{"formula": "CdCs2HP", "sg": "P21/m", "xc": "PET-OMat-S (machine-learned potential)", "bulk elastic modulus [GPa]": 14}
{"formula": "AsCa2SbZn", "sg": "Cmc21", "xc": "PET-OMAD-S (machine-learned potential)", "remark": "without LO-TO splitting", "ω_max(Γ) [cm⁻¹]": 261}
{"formula": "thiogallate-type Al2CdSe4", "xc": "PBEsol", "remark": "doubtful", "hole effective mass (harmonic mean over directions) [m0]": 0.393}
{"formula": "CMgZn", "sg": "P4222", "xc": "LDA", "remark": "doubtful: it includes the strain energy of another functional's geometry", "formation energy from the elements [eV per atom]": 0.4}
{"formula": "Au2MnSn", "sg": "Fm-3m", "xc": "OFR2", "average DOS within approximately ±0.2 eV of the Fermi level [states/eV per atom]": 0.284, "⟨vF⟩ [10⁵ m/s]": 8.788, "spin polarisation in the vicinity of the Fermi level [%]": -38.09, "largest on-site spin moment [Bohr magnetons]": 4.039}
{"formula": "AgCaSb", "sg": "P-6m2", "xc": "PET-MAD-S 1.6 (machine-learned potential)", "lowest zone-center optical phonon frequency (negative if imaginary) [cm⁻¹]": -27.21}
{"formula": "Co2GaPd2Sb", "sg": "P-6m2", "xc": "PBEsol+DMFT", "largest persistent d-electron local moment in the paramagnet [Bohr magnetons]": 0.467, "max. instantaneous d moment [Bohr magnetons]": 1.464, "ratio of the quasiparticle effective mass to the band mass": 1.614}
{"formula": "Cs2CaClI3", "sg": "Immm", "xc": "HSE06", "calculated minimum direct band gap [eV]": 5.054}